Simulation summary

| Formula | System | Theory | Remark | Thermochemical threshold energy at 0 K [eV] |
|---|---|---|---|---|
| gas-phase ion-pair formation e⁻ + GaCl2(Me-amd) → GaCl2⁻ + Me-amd⁺ (rearranged) + e⁻ | Me-amd: N,N'-dimethylacetamidinato | PBE0-D3(BJ)//ωB97X-D3(BJ) | not checked against measurements | 9.22 |
| ion-pair production in the gas phase (e + SiH3I → SiH3⁺ + I⁻ + e) | - | ωB97M-V//ωB97X-D3(BJ) | not checked against measurements | 8.16 |
| the gas-phase dissociative electron attachment e⁻ + La(NH2) → La⁻ + NH2 | - | r2SCAN-D4//ωB97X-D3(BJ) | not checked against measurements; an atom's spin-orbit lowering may be too small | 3.41 |
| the gas-phase dissociative ionization e⁻ + MeC≡CMe → CH3CCCH2⁺ + H + 2 e⁻ | parent molecule: 2-butyne | B2GP-PLYP-D3(BJ)//ωB97X-D3(BJ) | this method's mean absolute error is over its lab check's limit | 11.59 |
| the gas-phase dissociative electron attachment e⁻ + Si(nPr)(OMe)3 → Si(OMe)3⁻ + nPr | - | B2GP-PLYP-D3(BJ)//ωB97X-D3(BJ) | not checked against measurements | 2.62 |
| the gas-phase dissociative ionization e⁻ + Ir(acac)(C4H6) → Ir(C4H6) + acac⁺ (rearranged) + 2 e⁻ | acac: acetylacetonato, ligand: butadiene | r2SCAN-D4//ωB97X-D3(BJ) | not checked against measurements | 13.58 |
| the gas-phase ion-pair formation e⁻ + FeCl2(CO)4 → FeCl(CO)4⁺ + Cl⁻ + e⁻ | - | r2SCAN-D4//ωB97X-D3(BJ) | not checked against measurements; a ground state's spin is unsure | 7.16 |
| gas-phase dissociative electron attachment e⁻ + SiMe(vinyl) → Si(vinyl)⁻ + CH3 | - | ωB97M-V//ωB97X-D3(BJ) | not checked against measurements | 2.24 |